Computed values

cubic NiCu (space group #221) was studied in WC, where its mean Fermi velocity equals 2.169 10⁵ m/s, its largest spin moment on one atom equals 0.197 μB and its energy relative to the P-6m2 structure equals 54.57 meV/atom. Within PBEsol+D3(BJ), hexagonal NaSb (space group #194) (initial structure: wurtzite) (remark: doubtful) is found to have a mean Fermi velocity of 3.320 10⁵ m/s.